{"compound": "hexagonal Ni2Mo3O8", "space_group": "P6_3mc, No. 186", "system": "Bi replacing Ni (6-fold site), 1 in 4", "method": "HISS", "net magnetic moment of the simulation cell (spin only) [μB]": 5}
{"compound": "AuGa", "space_group": "Pnma", "system": "(110) surface, 4.7 Å film", "observed": "bulk AuGa (B31, Pnma): band gap 0 eV (a metal, no gap)", "method": "r²SCAN", "calculated bandgap [eV]": 0.00}
{"compound": "Ta6Al7", "system": "film, in (10-11) orientation,, about 13 Å thick, with Ga for the outermost Al", "method": "r²SCAN", "E_vac − EF [eV]": 3.98}
{"compound": "orthorhombic ScAsSe(001) surface", "space_group": "Pnma, No. 62", "system": "9.0 Å film", "method": "HISS", "calculated min. direct gap [eV]": 1.004}
{"compound": "BaP3", "space_group": "C2/m", "system": "Sb substituting for P (3-fold site), 1 in 24", "method": "HSE06", "calculated width of the largest electronic gap close to EF [eV]": 1.151, "calculated energy gap between occupied and unoccupied states [eV]": 1.151}
{"compound": "TiCoAgAl", "space_group": "P4mm", "system": "(110) surface, 12.1 Å film", "method": "SOGGA", "E_vac − EF [eV]": 4.24}
{"compound": "Sc2CoSiGe", "space_group": "C2/m", "system": "(010) surface, 7.9 Å film", "method": "r2SCAN+rVV10", "surface energy [J m-2]": 2.29}
{"compound": "orthorhombic RbKAuP", "space_group": "Amm2, No. 38", "system": "Sn replacing P (4-fold site), 1 in 8", "method": "HISS", "calculated width of the largest electronic gap close to EF [eV]": 0.749, "calculated energy gap between occupied and unoccupied states [eV]": 0.646, "net magnetic moment of the simulation cell (spin only) [μB]": 1, "largest on-site spin moment [μB]": 0.185}
{"compound": "La2Zn5Al3", "space_group": "P-4m2", "system": "neutral La vacancy, 40-atom cell", "method": "r²SCAN", "average outward relaxation of the first-neighbor shell around the defect [Å]": -0.021, "maximum host-atom displacement Δr_max [Å]": 0.203}
{"compound": "monoclinic Mo5S6Se4", "space_group": "Cm, No. 8", "system": "two-dimensional crystal, 1 layer", "method": "rVV10", "ΔHf [eV per atom]": -0.73}
{"compound": "monoclinic Pd4Cd4Bi", "space_group": "C2/m, No. 12", "method": "HSE06", "calculated bandgap [eV]": 0.00}
{"compound": "Ga6N2As3Sb", "space_group": "Pmm2", "method": "GGA-PBEsol", "transverse acoustic velocity vT in polycrystalline form [km s⁻¹]": 2.792, "elastic Debye temperature θD [K]": 347.0}
{"compound": "monoclinic Ag2HgGeSe3Te", "space_group": "Cm, No. 8", "system": "Cd replacing Ag, 1 in 8", "method": "r²SCAN", "cell parameter a [Å]": 8.681, "unit-cell parameter b [Å]": 8.632, "c-axis lattice parameter [Å]": 7.353, "average distance from the dopant site to its 4 nearest neighbors [Å]": 2.710, "relative change in mean atomic volume [%]": 1.045}
{"compound": "tetragonal La3Rh2C2N3", "space_group": "I4/mmm, No. 139", "system": "Si replacing C, 1 in 10", "method": "r²SCAN", "energy of substitution [eV]": -2.12}
{"compound": "trigonal In2Te(0001) surface", "space_group": "P-3m1, No. 164", "system": "22.1 Å film", "method": "r²SCAN", "mean nearest-neighbour (NN) spacing [Å]": 3.137, "slab thickness between the outermost nuclei [Å]": 20.12, "minimum nearest-neighbour distance [Å]": 3.125}
{"compound": "NiCuAl2", "space_group": "Fm-3m", "system": "(110) surface, 10.3 Å film", "method": "r²SCAN", "E_vac − EF [eV]": 4.71}
{"compound": "rhombohedral CoPtF6", "space_group": "R-3, No. 148", "system": "Ga replacing Co, 1 in 4", "method": "r²SCAN", "cell parameter a [Å]": 4.987, "c-axis lattice parameter [Å]": 13.69, "average distance from the dopant site to its 6 nearest neighbors [Å]": 1.899, "relative change in mean atomic volume [%]": 0.245}
{"compound": "GaB4P4Sb", "space_group": "Imm2", "method": "HSE12s", "near-Fermi-level density of states (DOS, window half-width ≈ 0.4 eV) [states/eV per atom]": 0.011}
{"compound": "monoclinic MgZn3SSe3", "space_group": "Cm, No. 8", "system": "neutral Mg on the Zn site (site 1 of 3), 32-atom cell, from the pure elements", "method": "r²SCAN", "defect formation energy [eV]": -1.22}
{"compound": "rhombohedral Pt3Ag", "space_group": "R-3m, No. 166", "method": "GGA-PBEsol", "near-Fermi-level density of states (DOS, window half-width ≈ 0.2 eV) [states/eV per atom]": 1.239, "mean magnitude of the group velocity on the Fermi surface [10⁵ m/s]": 3.809}
{"compound": "TiMoC", "space_group": "R3m", "system": "neutral Ti vacancy (site 1 of 2), 24-atom cell", "method": "GGA-PBEsol", "near-Fermi-level density of states (DOS, window half-width ≈ 0.4 eV) [states/eV per atom]": 0.723}
{"compound": "hexagonal Ti2PBi", "space_group": "P6_3/mmc, No. 194", "method": "HSE06", "calculated bandgap [eV]": 0.00}
{"compound": "hexagonal KYO2(11-20) surface", "space_group": "P6_3/mmc, No. 194", "system": "6.9 Å film", "method": "GGA-PBEsol", "surface energy [J m-2]": 1.04}
{"compound": "CdSiP2", "space_group": "I-42d", "system": "Ga substituting for Si, 1 in 8", "observed": "undoped CdSiP2 (chalcopyrite, I-42d): band gap 2.2 eV (0 K)", "method": "HSE06", "calculated width of the largest electronic gap close to EF [eV]": 1.957, "calculated energy gap between occupied and unoccupied states [eV]": 0.000}
{"compound": "rhombohedral Ag2Al3(10-11) surface", "space_group": "R-3m, No. 166", "system": "10.2 Å film", "method": "GGA-PBEsol", "surface energy [J m-2]": 1.06}
{"compound": "Ba2MoO4", "space_group": "I4/mmm", "method": "r²SCAN", "near-Fermi-level density of states (DOS, window half-width ≈ 0.4 eV) [states/eV per atom]": 0.393}
{"compound": "tetragonal Ta8Ru", "space_group": "I4/mmm, No. 139", "method": "LDA", "near-Fermi-level density of states (DOS, window half-width ≈ 0.2 eV) [states/eV per atom]": 1.012}
{"compound": "BaSn2Ge2", "space_group": "I4/mmm", "system": "(100) surface, 9.8 Å film", "method": "mBEEF", "remark": "doubtful", "near-Fermi-level density of states (DOS, window half-width ≈ 0.2 eV) [states/eV per atom]": 0.439}
{"compound": "ZnInNO", "space_group": "Pca21", "method": "GGA-PBEsol", "calculated energy gap between occupied and unoccupied states [eV]": 0.130}
{"compound": "tetragonal Sc5Co4Sn", "space_group": "P4/mmm, No. 123", "method": "GGA-PBEsol", "ΔHf [eV per atom]": -0.41}
{"compound": "cubic Mn2Rh6B", "space_group": "Fm-3m, No. 225", "system": "neutral B self-interstitial, 36-atom cell", "method": "HSE06", "remark": "doubtful", "net magnetic moment of the simulation cell (spin only) [μB]": 36.87}
{"compound": "orthorhombic PtSi", "space_group": "Pnma", "system": "Rh substituting for Pt, 25% Rh", "method": "r²SCAN", "near-Fermi-level density of states (DOS, window half-width ≈ 0.4 eV) [states/eV per atom]": 0.218}